First-principles data

compound  space group  system  method  quadrupole coupling eQVzz/h of ⁶⁹Ga [MHz]  field-gradient asymmetry η  net spin on the atom (in its Voronoi cell) [electrons]  net s spin on the atom (in its PAW sphere) [electrons]  net p spin on the atom (in its PAW sphere) [electrons]  net d spin on the atom (in its PAW sphere) [electrons]
wurtzite GaN  P63mc  In on Ga's site next to a vacancy of Ga, charge -2, spin 1/2, about Cs symmetry, nucleus: Ga with 4 N at 1.90 to 1.97 Å, 1.9 Å from the atom with the most spin, mean of 2 alike  HSE06  16.6  0.25  -0.004  -0.005  -0.011  0.009